DFT results

Crystal; Space group; System; Functional; Result; lab value
Sn2LiCl5; P1, No. 1; +3% biaxial strain in the (001) plane; r2SCAN-L; hole mass (harmonic mean over directions) 1.182 m_e; -
Mg2PbCl6; P-31m; -1.5% biaxial strain in the (0001) plane; DFT-HSE06; "calculated smallest direct gap 5.267 eV; energy relative to the unstrained cell 2.318 meV/atom; mean in-plane stress, positive in tension -0.949 GPa"; -
Pd2CoZr3Ge3; Amm2, No. 38; -; MACE-MPA-0 (machine-learned potential); bulk modulus 151 GPa; -
Bi2ScSeS3Cl; Cm, No. 8; -; DFT-r2SCAN; calculated smallest direct gap 2.310 eV; -
Lu3Si7; Cmmm, No. 65; -; DFT-r2SCAN; volume 17.5 Å³ per atom; -
In2Sn2Te5; P3m1, No. 156; P3m1 order with 21% unlike pairs; r2SCAN+rVV10; "density 6.465 g/cm³; mean distance to the nearest neighbour 2.990 Å; lattice constant a 4.327 Å; lattice constant c 35.02 Å"; -
Li2SiTe3; Imm2, No. 44; -; DFT-PBEsol; volume 28.6 Å³ per atom; -
cristobalite-like GeSe2; I-42d, No. 122; -; B3PW91; calculated smallest direct gap 3.091 eV; GeSe2 (P21/c): band gap 2.5 eV (crystalline)